{"compound": "cubic RuSi(110) on a cubic Ar(110) substrate", "method": "r²SCAN+rVV10", "work of separation [J/m²]": 0.106, "shortest distance across [Å]": 3.72, "interface dipole [eV]": 0.171}
{"compound": "Cd contact on Ge(111)", "method": "r2SCAN", "interface energy [J/m²]": 0.530}
{"compound": "cubic YPt3(100) on a face-centered cubic Rh(100) substrate, coincidence cell 2", "method": "r²SCAN+rVV10", "work of separation [J/m²]": 4.37, "shortest distance across [Å]": 2.59, "contact potential [eV]": 0.0838}
{"compound": "hexagonal MoP(0001) on cubic CeO2(111)", "method": "r²SCAN+rVV10 with HSE06 band edges", "remark": "this method failed a lab check: a barrier's change between two metals on one substrate", "electron barrier [eV]": 0.737, "hole barrier [eV]": 2.74}
{"compound": "AlN/In0.125Al0.875N heterostructure on In0.125Al0.875N(0001)", "method": "HSE06 + spin-orbit coupling", "electron barrier from the first layer into the second [eV]": -0.788, "calculated first layer's gap [eV]": 5.25, "calculated second layer's gap [eV]": 4.40}
{"compound": "CaFI/SnSe2 heterobilayer", "method": "HSE06 with r²SCAN's spin-orbit shift", "calculated lower sheet's gap [eV]": 1.45, "calculated upper sheet's gap [eV]": 5.25}
{"compound": "hexagonal CuScO2(11-20) covered by tetragonal BaSrTi2O6(110) [perovskite (100)]", "method": "r²SCAN+rVV10 with HSE06 band edges", "valence offset (film less substrate) [eV]": -1.43, "conduction offset (film less substrate) [eV]": -1.78}
{"compound": "B1 ThSe(100) on a half-Heusler NbFeSb(100) substrate", "method": "r²SCAN+rVV10", "remark": "this method failed a lab check: work of separation", "work of separation [J/m²]": 2.42}
{"compound": "face-centered cubic Al(111) on rhombohedral Bi2Se3(0001)", "method": "r²SCAN+rVV10 with HSE06 band edges", "remark": "this method failed a lab check: a barrier's change between two metals on one substrate", "hole barrier [eV]": 1.20}
{"compound": "hexagonal InN(0001)A on a rhombohedral KPrS2(0001) substrate", "method": "r²SCAN+rVV10", "work of separation [J/m²]": 0.999, "shortest distance across [Å]": 2.63, "interface dipole [eV]": 2.34}
{"compound": "trirutile-type Bi2MgO6(110) covered by cubic Si(110)", "method": "r²SCAN+rVV10 with HSE06 band edges", "valence offset (film less substrate) [eV]": 1.36, "conduction offset (film less substrate) [eV]": 1.40}
{"compound": "Sc3Ni2Si3", "space_group": "Cmcm", "method": "r2SCAN", "density [g/cm³]": 4.47, "energy above competing phases [meV/atom]": -3, "cohesive energy [eV/atom]": 5.33, "states at Fermi level [per eV per atom]": 0.31}
{"compound": "cubic InP(100) covered by monoclinic As2Se3(010), coincidence cell 2", "method": "r²SCAN+rVV10 with HSE06 band edges", "valence offset (film less substrate) [eV]": -0.779, "conduction offset (film less substrate) [eV]": -0.197}
{"compound": "tetragonal Pb2ZrTiO6(110) [perovskite (100)] on a cubic Ge(100) substrate", "method": "r²SCAN+rVV10", "work of separation [J/m²]": 0.943, "shortest distance across [Å]": 1.90, "interface dipole [eV]": -1.63}
{"compound": "cubic Nb3Ge(110) on a cubic Pd16S7(110) substrate", "method": "r²SCAN+rVV10", "work of separation [J/m²]": 4.79, "shortest distance across [Å]": 2.40, "contact potential [eV]": -1.18}
{"compound": "SnS on ZrNBr", "method": "r²SCAN+rVV10 with HSE06 band edges", "remark": "this method failed a lab check: barrier for holes", "hole barrier from the lower sheet into the upper [eV]": -1.94}